Simulation summary

According to r2SCAN on PBEsol geometries, randomly placed interstitial O atoms in Al3Zr (space group I4/mmm) (D023 structure, 12.0 per 100 lattice sites) has an approximate Zr share of the projected DOS at the Fermi level of 71 %, an approximate Al share of the projected DOS at the Fermi level of 23 % and an approximate O share of the projected DOS at the Fermi level of 6 %.
According to r2SCAN on PBEsol geometries, a-RhSi (prepared by the melt-quenching technique) (remark: not fully relaxed; a learned potential made the glass) has an approximate Rh contribution to the projected density of states at the Fermi level of 86 % and an approximate Si contribution to the projected density of states at the Fermi level of 14 %.
At the r2SCAN on PBEsol geometries level, randomly distributed Co vacancies in cobalt monosilicide (CoSi) (space group P213) (Co-site fraction 6%, overall site fraction 3.1/100) shows an approximate Co share of the projected DOS at the Fermi level of 94 % and an approximate Si share of the projected DOS at the Fermi level of 6 %.
According to r2SCAN on PBEsol geometries, aluminum atoms randomly occupying ruthenium lattice sites in ruthenium metal (Ru) (space group P63/mmc) (c = 3.1/100 per lattice site) has an approximate Ru share of the projected DOS at the Fermi level of 100 % and an approximate Al share of the projected DOS at the Fermi level of 0.0 %.
According to r2SCAN on PBEsol geometries, boron atoms inserted at random interstitial positions in molybdenum (Mo) (space group Im-3m) (c = 3.0/100 per lattice site) has an approximate Mo share of the projected DOS at the Fermi level of 100 % and an approximate B share of the projected DOS at the Fermi level of 0.0 %.
According to r2SCAN on PBEsol geometries, randomly placed P atoms on Cu sites in Cu (space group Fm-3m) (12.0 per 100 lattice sites) has an approximate Cu share of the projected DOS at the Fermi level of 89 % and an approximate P share of the projected DOS at the Fermi level of 11 %.
According to r2SCAN on PBEsol geometries, carbon atoms inserted at random interstitial positions in titanium disilicide (TiSi2) (space group Fddd) (c = 11.9/100 per lattice site) (remark: a cell changed shape, which a film might not allow) has an approximate Ti share of the projected DOS at the Fermi level of 80 %, an approximate Si share of the projected DOS at the Fermi level of 16 % and an approximate C share of the projected DOS at the Fermi level of 4 %.
At the r2SCAN on PBEsol geometries level, aluminum atoms randomly occupying tantalum lattice sites in tantalum mononitride (TaN) (space group P-6m2) (Ta-site fraction 24%, overall site fraction 11.8/100) shows an approximate Ta share of the projected DOS at the Fermi level of 84 %, an approximate N share of the projected DOS at the Fermi level of 13 % and an approximate Al share of the projected DOS at the Fermi level of 2 %.